Calculated properties

| compound | symmetry | method | remark | effective mass of electrons [m_e] |
|---|---|---|---|---|
| Li2MgGeTe4 | I-4 | DFT-PBEsol | doubtful | 0.61 |
| InSbGeSe₄ | R3m, #160 | rVV10 | doubtful | 0.21 |
| Ca₄PBiBrCl | P2/m, #10 | MS-B86bl | doubtful | 0.55 |
| Au2Ga2Te3Se | C2 | DFT-HSE06 | doubtful: the gap is so narrow that the bands may be inverted | 0.03 |
| CsNS₃ | R3m, #160 | DFT-HSE06 | - | 0.91 |
| RbKMg₂Sb₂ | P4mm, #99 | DFT-r2SCAN | - | 0.29 |
| Zn₄TaNbN₆ | Cm, #8 | AM05 | - | 0.72 |
| Sc₂InGaO₆ | P3̄m1, #164 | DFT (LDA) | - | 0.29 |
| Pt₂Si₂SO₅ | Cm, #8 | rVV10 | - | 1.08 |
| CaMnTe₂O₈ | C2/m, #12 | DFT-r2SCAN | doubtful | 1.20 |
| CsNaCdS₂ | I4̄m2, #119 | DFT-r2SCAN | - | 0.28 |
| Al2TeSBr2 | P-1 | DFT (LDA) | doubtful | 0.48 |